Compound & Symmetry & Method & Plasma frequency [eV] & Square root of the mean-square Fermi velocity [×10⁵ m/s] & λ × ρ0 [×10⁻¹⁶ Ω m²] \\
\hline
Nb4Ru7Ge6 & Im-3m, no. 229 & r2SCAN & 1.80 & 1.76 & 32.1 \\